Relaxed structures from a DFT study of the ligand transfer F* + HI → I* + HF, which hands I to a top Al atom (originally bonded to 2 O and 2 F) on amorphous Al2O3 with 7.2 F per nm²

They can include metastable forms and reference structures, such as a clean host or a free molecule. Learned potentials proposed many of the starting structures, and made any amorphous part.

A slab (Al36F8H7IO53), relaxed in r2SCAN+rVV10 with the first 52 atoms held:
105
Lattice="10.3634 0 0 -0.0736 10.699 0 0 0 27.5" pbc="T T F"
H 0.559 4.656 6
H 9.607 0.713 6.199
H 5.632 10.403 6.731
O 0.467 5.129 6.829
O 9.748 10.666 6.761
H 9.216 6.821 7.071
O 5.081 10.394 7.52
H 5.85 3.325 7.611
H 1.074 0.032 7.696
O 8.667 6.339 7.703
O 9.895 2.857 7.856
O 7.309 9.059 7.923
O 7.394 1.112 8.008
O 5.21 2.731 8.013
O 2.407 3.369 8.13
Al 9.449 4.684 8.081
Al 1.776 5.05 8.104
O 2.843 6.349 8.106
Al 8.641 10.293 8.097
O 1.708 0.529 8.281
Al 1.059 2.227 8.485
Al 5.694 1.061 8.626
O 7.882 4.029 8.639
O 9.609 8.793 8.656
Al 8.473 2.212 8.85
Al 5.698 9.097 8.78
Al 8.071 7.672 8.858
O 3.776 9.044 9.201
Al 3.864 3.176 9.336
O 0.419 4.942 9.326
O 9.387 0.712 9.424
Al 3.141 7.388 9.432
O 4.031 1.361 9.509
O 6.329 7.542 9.528
Al 2.936 10.63 9.5
O 5.972 10.427 9.972
Al 6.879 4.149 10.114
O 0.801 2.328 10.245
O 5.134 4.168 10.174
Al 10.305 8.272 10.16
O 1.593 7.613 10.329
O 9.011 7.104 10.36
O 7.605 2.534 10.503
O 2.728 4.054 10.619
Al 0.226 0.58 10.739
O 4.096 6.629 10.674
Al 0.954 4.024 10.781
O 1.936 10.629 10.955
O 7.274 5.504 11.122
Al 5.875 6.843 11.183
O 9.971 9.604 11.252
Al 4.009 4.947 11.604
Al 5.907 10.122 11.645
Al 8.89 5.89 11.677
O 10.033 4.491 11.904
Al 1.991 7.335 12.037
Al 8.102 1.858 12.081
O 6.336 8.455 12.194
O 9.805 1.284 12.252
O 2.367 5.736 12.418
O 6.951 0.59 12.539
O 5.285 5.87 12.577
O 4.432 10.584 12.559
O 0.324 7.495 12.701
Al 2.585 10.46 12.692
Al 10.046 9.175 12.932
O 2.835 8.536 13.041
O 8.028 3.178 13.239
O 3.719 3.941 13.183
O 2.303 1.518 13.289
O 8.693 5.897 13.493
O 0.953 10.192 13.548
Al 0.532 1.213 13.733
Al 9.621 4.147 13.747
Al 5.529 0.53 13.918
Al 7.025 8.54 13.89
O 8.767 8.566 13.915
Al 2.42 4.941 14.031
O 5.478 2.272 14.133
Al 3.623 2.437 14.108
Al 5.18 5.9 14.288
Al 10.135 6.823 14.317
O 0.666 5.241 14.381
O -0.012 2.654 14.583
Al 6.928 3.138 14.653
O 6.474 7.114 14.747
Al 2.863 7.909 14.709
F 9.425 0.279 14.848
O 3.5 6.253 14.796
O 6.531 10.061 14.762
F 4.002 0.697 14.932
O 6.221 4.713 15.065
Al 7.704 5.798 15.08
F 1.158 7.736 15.171
F 2.71 3.485 15.263
O 8.617 4.284 15.436
Al 7.913 0.14 15.709
F 3.734 8.866 15.728
O 7.709 1.902 15.762
F 9.055 6.776 15.787
Al 9.289 2.778 16.021
H 2.762 10.184 16.933
F 8.087 10.048 17.121
I 1.655 0.5 17.382
F 9.889 2.59 17.537

A slab (Al36F8H7IO53), relaxed in r2SCAN+rVV10 with the first 52 atoms held:
105
Lattice="10.3634 0 0 -0.0736 10.699 0 0 0 27.5" pbc="T T F"
H 0.559 4.656 6
H 9.607 0.713 6.199
H 5.632 10.403 6.731
O 0.467 5.129 6.829
O 9.748 10.666 6.761
H 9.216 6.821 7.071
O 5.081 10.394 7.52
H 5.85 3.325 7.611
H 1.074 0.032 7.696
O 8.667 6.339 7.703
O 9.895 2.857 7.856
O 7.309 9.059 7.923
O 7.394 1.112 8.008
O 5.21 2.731 8.013
O 2.407 3.369 8.13
Al 9.449 4.684 8.081
Al 1.776 5.05 8.104
O 2.843 6.349 8.106
Al 8.641 10.293 8.097
O 1.708 0.529 8.281
Al 1.059 2.227 8.485
Al 5.694 1.061 8.626
O 7.882 4.029 8.639
O 9.609 8.793 8.656
Al 8.473 2.212 8.85
Al 5.698 9.097 8.78
Al 8.071 7.672 8.858
O 3.776 9.044 9.201
Al 3.864 3.176 9.336
O 0.419 4.942 9.326
O 9.387 0.712 9.424
Al 3.141 7.388 9.432
O 4.031 1.361 9.509
O 6.329 7.542 9.528
Al 2.936 10.63 9.5
O 5.972 10.427 9.972
Al 6.879 4.149 10.114
O 0.801 2.328 10.245
O 5.134 4.168 10.174
Al 10.305 8.272 10.16
O 1.593 7.613 10.329
O 9.011 7.104 10.36
O 7.605 2.534 10.503
O 2.728 4.054 10.619
Al 0.226 0.58 10.739
O 4.096 6.629 10.674
Al 0.954 4.024 10.781
O 1.936 10.629 10.955
O 7.274 5.504 11.122
Al 5.875 6.843 11.183
O 9.971 9.604 11.252
Al 4.009 4.947 11.604
Al 5.905 10.126 11.647
Al 8.885 5.894 11.696
O 10.036 4.497 11.907
Al 1.995 7.339 12.036
Al 8.095 1.859 12.081
O 9.796 1.276 12.249
O 6.32 8.455 12.192
O 2.379 5.745 12.425
O 6.953 0.587 12.542
O 5.288 5.866 12.574
O 4.433 10.585 12.572
O 0.326 7.499 12.71
Al 2.589 10.451 12.69
Al 10.045 9.179 12.933
O 2.835 8.543 13.036
O 8.038 3.178 13.241
O 3.72 3.933 13.169
O 2.316 1.519 13.264
O 8.715 5.893 13.527
O 0.945 10.207 13.555
Al 0.557 1.234 13.682
Al 9.623 4.152 13.755
Al 5.523 0.526 13.935
Al 7.019 8.548 13.881
O 8.746 8.643 13.906
Al 2.453 4.941 14.031
O 5.483 2.271 14.112
Al 3.637 2.434 14.092
Al 5.224 5.905 14.285
Al 10.19 6.784 14.314
O 0.703 5.213 14.385
O 0.002 2.644 14.55
Al 6.93 3.132 14.642
O 6.506 7.115 14.741
Al 2.905 7.913 14.708
O 3.538 6.253 14.794
O 6.52 10.061 14.769
F 3.983 0.734 14.95
F 9.505 0.28 15.075
O 6.243 4.703 15.061
Al 7.726 5.802 15.204
F 1.201 7.718 15.161
F 2.74 3.469 15.266
O 8.658 4.264 15.469
Al 7.904 0.114 15.742
F 3.745 8.903 15.71
O 7.69 1.885 15.75
F 9.147 6.81 15.775
Al 9.305 2.71 15.989
F 7.937 9.985 17.161
F 9.966 2.391 17.455
I 6.954 6.333 18.126
H 6.592 4.787 18.434

A slab (Al36F8H7IO53), relaxed in r2SCAN+rVV10 with the first 52 atoms held:
105
Lattice="10.3634 0 0 -0.0736 10.699 0 0 0 27.5" pbc="T T F"
H 0.559 4.656 6
H 9.607 0.713 6.199
H 5.632 10.403 6.731
O 0.467 5.129 6.829
O 9.748 10.666 6.761
H 9.216 6.821 7.071
O 5.081 10.394 7.52
H 5.85 3.325 7.611
H 1.074 0.032 7.696
O 8.667 6.339 7.703
O 9.895 2.857 7.856
O 7.309 9.059 7.923
O 7.394 1.112 8.008
O 5.21 2.731 8.013
O 2.407 3.369 8.13
Al 9.449 4.684 8.081
Al 1.776 5.05 8.104
O 2.843 6.349 8.106
Al 8.641 10.293 8.097
O 1.708 0.529 8.281
Al 1.059 2.227 8.485
Al 5.694 1.061 8.626
O 7.882 4.029 8.639
O 9.609 8.793 8.656
Al 8.473 2.212 8.85
Al 5.698 9.097 8.78
Al 8.071 7.672 8.858
O 3.776 9.044 9.201
Al 3.864 3.176 9.336
O 0.419 4.942 9.326
O 9.387 0.712 9.424
Al 3.141 7.388 9.432
O 4.031 1.361 9.509
O 6.329 7.542 9.528
Al 2.936 10.63 9.5
O 5.972 10.427 9.972
Al 6.879 4.149 10.114
O 0.801 2.328 10.245
O 5.134 4.168 10.174
Al 10.305 8.272 10.16
O 1.593 7.613 10.329
O 9.011 7.104 10.36
O 7.605 2.534 10.503
O 2.728 4.054 10.619
Al 0.226 0.58 10.739
O 4.096 6.629 10.674
Al 0.954 4.024 10.781
O 1.936 10.629 10.955
O 7.274 5.504 11.122
Al 5.875 6.843 11.183
O 9.971 9.604 11.252
Al 4.009 4.947 11.604
Al 5.904 10.128 11.646
Al 8.884 5.894 11.698
O 10.036 4.495 11.908
Al 1.996 7.341 12.036
Al 8.094 1.861 12.082
O 9.796 1.277 12.25
O 6.319 8.457 12.186
O 2.379 5.746 12.426
O 6.953 0.587 12.542
O 5.289 5.865 12.573
O 4.433 10.588 12.57
O 0.328 7.503 12.713
Al 2.591 10.452 12.688
Al 10.046 9.182 12.934
O 2.835 8.547 13.035
O 8.037 3.177 13.246
O 3.723 3.934 13.168
O 2.321 1.525 13.256
O 8.72 5.893 13.53
O 0.944 10.214 13.557
Al 0.568 1.243 13.674
Al 9.619 4.151 13.759
Al 5.524 0.53 13.932
Al 7.018 8.55 13.872
O 8.741 8.657 13.903
Al 2.457 4.94 14.032
O 5.487 2.274 14.115
Al 3.641 2.436 14.092
Al 5.228 5.904 14.284
Al 10.2 6.775 14.311
O 0.706 5.205 14.384
O -0.003 2.636 14.551
Al 6.932 3.135 14.651
O 6.51 7.116 14.729
Al 2.91 7.913 14.707
O 3.542 6.253 14.792
O 6.516 10.06 14.768
F 3.982 0.738 14.945
F 9.51 0.261 15.128
O 6.245 4.706 15.07
Al 7.726 5.807 15.223
F 1.208 7.714 15.16
F 2.739 3.469 15.263
O 8.656 4.261 15.473
Al 7.896 0.109 15.743
F 3.75 8.906 15.706
O 7.689 1.878 15.754
F 9.162 6.812 15.771
Al 9.304 2.703 15.994
F 7.885 9.947 17.161
F 9.97 2.371 17.454
H 7.36 8.099 17.727
I 6.936 6.561 18.078

A slab (Al36F7H6IO53), relaxed in r2SCAN+rVV10 with the first 52 atoms held:
103
Lattice="10.3634 0 0 -0.0736 10.699 0 0 0 27.5" pbc="T T F"
H 0.559 4.656 6
H 9.607 0.713 6.199
H 5.632 10.403 6.731
O 0.467 5.129 6.829
O 9.748 10.666 6.761
H 9.216 6.821 7.071
O 5.081 10.394 7.52
H 5.85 3.325 7.611
H 1.074 0.032 7.696
O 8.667 6.339 7.703
O 9.895 2.857 7.856
O 7.309 9.059 7.923
O 7.394 1.112 8.008
O 5.21 2.731 8.013
O 2.407 3.369 8.13
Al 9.449 4.684 8.081
Al 1.776 5.05 8.104
O 2.843 6.349 8.106
Al 8.641 10.293 8.097
O 1.708 0.529 8.281
Al 1.059 2.227 8.485
Al 5.694 1.061 8.626
O 7.882 4.029 8.639
O 9.609 8.793 8.656
Al 8.473 2.212 8.85
Al 5.698 9.097 8.78
Al 8.071 7.672 8.858
O 3.776 9.044 9.201
Al 3.864 3.176 9.336
O 0.419 4.942 9.326
O 9.387 0.712 9.424
Al 3.141 7.388 9.432
O 4.031 1.361 9.509
O 6.329 7.542 9.528
Al 2.936 10.63 9.5
O 5.972 10.427 9.972
Al 6.879 4.149 10.114
O 0.801 2.328 10.245
O 5.134 4.168 10.174
Al 10.305 8.272 10.16
O 1.593 7.613 10.329
O 9.011 7.104 10.36
O 7.605 2.534 10.503
O 2.728 4.054 10.619
Al 0.226 0.58 10.739
O 4.096 6.629 10.674
Al 0.954 4.024 10.781
O 1.936 10.629 10.955
O 7.274 5.504 11.122
Al 5.875 6.843 11.183
O 9.971 9.604 11.252
Al 4.009 4.947 11.604
Al 5.908 10.122 11.649
Al 8.89 5.891 11.678
O 10.033 4.492 11.903
Al 1.989 7.335 12.037
Al 8.092 1.86 12.082
O 9.794 1.281 12.244
O 6.339 8.456 12.199
O 2.367 5.736 12.417
O 6.952 0.587 12.542
O 5.286 5.872 12.578
O 4.434 10.578 12.574
O 0.321 7.495 12.7
Al 2.589 10.452 12.691
Al 10.047 9.176 12.933
O 2.822 8.541 13.039
O 8.028 3.182 13.237
O 3.721 3.948 13.184
O 2.313 1.524 13.261
O 8.697 5.894 13.496
O 0.943 10.211 13.553
Al 0.55 1.237 13.68
Al 9.624 4.152 13.746
Al 5.525 0.528 13.936
Al 7.031 8.545 13.899
O 8.772 8.574 13.921
Al 2.425 4.948 14.033
O 5.481 2.274 14.114
Al 3.631 2.441 14.097
Al 5.187 5.907 14.29
Al 10.14 6.822 14.318
O 0.672 5.242 14.381
O -0.003 2.649 14.547
Al 6.927 3.135 14.649
O 6.487 7.111 14.749
Al 2.865 7.925 14.719
O 3.504 6.265 14.796
O 6.539 10.067 14.772
F 3.981 0.737 14.944
F 9.454 0.271 14.991
O 6.227 4.711 15.065
Al 7.713 5.787 15.086
F 1.153 7.743 15.168
F 2.709 3.474 15.257
O 8.633 4.268 15.44
F 3.706 8.921 15.71
Al 7.898 0.132 15.779
O 7.695 1.901 15.755
F 9.066 6.763 15.788
Al 9.303 2.736 15.993
F 10.004 2.426 17.438
I 8.077 9.688 17.944

A slab (Al36F8H7IO53), relaxed in r2SCAN+rVV10 with the first 52 atoms held:
105
Lattice="10.3634 0 0 -0.0736 10.699 0 0 0 27.5" pbc="T T F"
H 0.559 4.656 6
H 9.607 0.713 6.199
H 5.632 10.403 6.731
O 0.467 5.129 6.829
O 9.748 10.666 6.761
H 9.216 6.821 7.071
O 5.081 10.394 7.52
H 5.85 3.325 7.611
H 1.074 0.032 7.696
O 8.667 6.339 7.703
O 9.895 2.857 7.856
O 7.309 9.059 7.923
O 7.394 1.112 8.008
O 5.21 2.731 8.013
O 2.407 3.369 8.13
Al 9.449 4.684 8.081
Al 1.776 5.05 8.104
O 2.843 6.349 8.106
Al 8.641 10.293 8.097
O 1.708 0.529 8.281
Al 1.059 2.227 8.485
Al 5.694 1.061 8.626
O 7.882 4.029 8.639
O 9.609 8.793 8.656
Al 8.473 2.212 8.85
Al 5.698 9.097 8.78
Al 8.071 7.672 8.858
O 3.776 9.044 9.201
Al 3.864 3.176 9.336
O 0.419 4.942 9.326
O 9.387 0.712 9.424
Al 3.141 7.388 9.432
O 4.031 1.361 9.509
O 6.329 7.542 9.528
Al 2.936 10.63 9.5
O 5.972 10.427 9.972
Al 6.879 4.149 10.114
O 0.801 2.328 10.245
O 5.134 4.168 10.174
Al 10.305 8.272 10.16
O 1.593 7.613 10.329
O 9.011 7.104 10.36
O 7.605 2.534 10.503
O 2.728 4.054 10.619
Al 0.226 0.58 10.739
O 4.096 6.629 10.674
Al 0.954 4.024 10.781
O 1.936 10.629 10.955
O 7.274 5.504 11.122
Al 5.875 6.843 11.183
O 9.971 9.604 11.252
Al 4.009 4.947 11.604
Al 5.906 10.124 11.644
Al 8.882 5.892 11.705
O 10.035 4.49 11.91
Al 1.995 7.346 12.037
Al 8.092 1.862 12.083
O 9.798 1.285 12.244
O 6.315 8.454 12.183
O 2.38 5.753 12.429
O 6.954 0.585 12.542
O 5.291 5.866 12.572
O 4.435 10.588 12.564
O 0.329 7.511 12.722
Al 2.596 10.451 12.686
Al 10.045 9.191 12.94
O 2.829 8.556 13.036
O 2.341 1.537 13.228
O 3.726 3.937 13.164
O 8.034 3.172 13.251
O 8.727 5.888 13.54
Al 0.602 1.274 13.634
O 0.934 10.239 13.566
Al 9.608 4.145 13.771
Al 5.527 0.537 13.921
Al 7.013 8.547 13.87
O 8.728 8.69 13.896
Al 2.466 4.941 14.031
O 5.489 2.278 14.105
Al 3.652 2.442 14.086
Al 5.243 5.906 14.283
Al 10.217 6.753 14.307
O 0.714 5.182 14.384
O -0.018 2.608 14.555
Al 6.93 3.141 14.658
O 6.514 7.12 14.737
Al 2.921 7.913 14.706
O 3.552 6.254 14.789
O 6.498 10.057 14.769
F 3.979 0.743 14.933
O 6.243 4.706 15.079
F 1.223 7.7 15.157
F 9.492 0.211 15.313
F 2.745 3.462 15.258
Al 7.723 5.807 15.294
O 8.653 4.238 15.483
F 3.762 8.909 15.7
Al 7.847 0.086 15.789
O 7.661 1.859 15.758
F 9.202 6.813 15.765
Al 9.29 2.662 15.998
F 7.253 6.242 17.147
H 7.358 7.191 17.354
F 9.938 2.349 17.471
I 7.702 9.444 17.945
